* the reactant complex of the gas-phase abstraction Ta(CH3)3Cl2 + GeH3 → Ta(CH3)3Cl + GeH3Cl, doublet: ωB97M-V//ωB97X-D3(BJ) (remark: not checked against measurements; strong spin-orbit coupling is left out) enthalpy at 298 K relative to the separated reactants -5.1 kJ/mol
* fluorinated m-HfO2(-111) slab with F coverage of 18.3 nm⁻², one impact of a neutral 25 eV He atom, θ = 0°, impact point 0.1 Å from the uppermost Hf atom, impact parameter 0.54 Å to an F at +1.8 Å and 0.10 Å to an Hf at 0 Å relative to the top, T_s = 0 K, depth positive below the highest host atom, negative above: r²SCAN molecular dynamics (remark: one trajectory, not a mean) kinetic energy of the projectile (at 11.7 fs) 17.99 eV, kinetic energy of the projectile (at 13.9 fs) 17.92 eV, kinetic energy of the projectile (at 22.7 fs) 17.50 eV, kinetic energy of the projectile (at 31.9 fs) 16.36 eV, kinetic energy of the projectile (at 38.7 fs) 17.58 eV, kinetic energy of the projectile (at 47.6 fs) 17.70 eV